- MnFe2IrO6 (Ibca, #73): HSE06 hybrid DFT (remark: the magnetic order is undecided) magnetic moment 0.40 μB/atom
- TiSnO2 (R-3m, #166): r2SCAN+U+rVV10 density 5.84 g/cm³, energy above competing phases 201 meV/atom, states at Fermi level 0.17 per eV per atom
- WRe2C2 (P63/mmc), (10-10) surface: r2SCAN meta-GGA work function 5.11 eV
- Zr3MoN6 (Pmn2_1, #31): r2SCAN meta-GGA volume 10.8 Å³/atom
- AuScGeO5 (P2_12_12_1, #19): r2SCAN+rVV10 volume 11.3 Å³/atom
- Li3Nb2O6 (R32, #155): r2SCAN meta-GGA volume 9.8 Å³/atom
- BaMn2As2 (I4/mmm), (001) surface: r2SCAN meta-GGA (remark: may be polar) surface energy 1.25 J/m2
- Ni2Pd3Au (P4mm, #99): r2SCAN meta-GGA shear modulus 57 GPa, Young's modulus 155 GPa